First-principles data

HfAuCu4 (F-43m), +2% biaxial strain in the (001) plane; DFT-HSE06; calculated VBM–CBM gap 0.00 eV
LaPbSbO6 (#149), at 5 GPa; evGW0@PBEsol; calculated VBM–CBM gap 3.97 eV
Ba2MgSe3 (#71); DFT-HSE06 (remark: doubtful: two programs disagree under PBEsol); calculated VBM–CBM gap 2.79 eV
La2GeMoO8 (#82), +0.8% biaxial strain in the (001) plane; revM06; calculated VBM–CBM gap 6.05 eV
BeZn3Te4 (#121), -1% biaxial strain in the (001) plane; DSH; calculated VBM–CBM gap 3.02 eV
Hf4RuAl (#97); AM05; calculated VBM–CBM gap 0.00 eV
Ba2ZnAgN (#123); DFT-HSE06; calculated VBM–CBM gap 0.00 eV
Be2C3 (#58), +3.6% uniaxial strain along [010], other dimensions held; DFT-r2SCAN; calculated VBM–CBM gap 1.19 eV
AcBr2I (#63); DFT-HSE06; calculated VBM–CBM gap 3.79 eV
RbTlPb2Cl6 (R3); DFT-r2SCAN; calculated VBM–CBM gap 3.39 eV
Hf3SSe4Te (#156), +1% uniaxial strain along [11-20]; LAK; calculated VBM–CBM gap 0.00 eV
bismuth sulphide (#15); r²SCAN+D3(BJ); calculated VBM–CBM gap 1.25 eV; vs experiment: Bi2S3 (orthorhombic, Pnma): band gap 1.25 eV
CsRbH2Br4 (#97), on the lattice of CsRbH2Cl4; WC; calculated VBM–CBM gap 4.82 eV
ZnGa4P4S (#160); DD-PBE0; calculated VBM–CBM gap 2.21 eV
TiOs (#166); DFT-r2SCAN; calculated VBM–CBM gap 0.00 eV; vs experiment: TiOs (B2, Pm-3m): band gap 0 eV (a metal, no gap)
HfTiSe3S (#5); HISS; calculated VBM–CBM gap 1.01 eV
In5P2AsSb2 (#119); SCAN0; calculated VBM–CBM gap 0.98 eV
IrRu7 (#225); HSE03; calculated VBM–CBM gap 0.00 eV
HfPtS3Se (#8); DFT-r2SCAN; calculated VBM–CBM gap 0.52 eV
ZnGaNO (Pca21); AK13; calculated VBM–CBM gap 2.30 eV
ZnN2F2 (C2/m), at 2 GPa; HSE06+D3(BJ); calculated VBM–CBM gap 7.50 eV
H2GaCl5 (#1); rVV10; calculated VBM–CBM gap 3.75 eV
MgZnIn4O8 (#216), -0.75% uniaxial strain along [111]; vdW-DF-cx; calculated VBM–CBM gap 1.64 eV
Hf2GeS4Se2 (Cm); HSE06+D3(BJ); calculated VBM–CBM gap 0.85 eV